Computed values

r2SCAN run on trigonal TiW2 [P-3m1] finished: modulus of elasticity in shear = 86 GPa, modulus of elasticity = 231 GPa
r2SCAN run on tetragonal ScZnAl2 [P4/mmm] finished: heat of formation = -0.4 eV atom⁻¹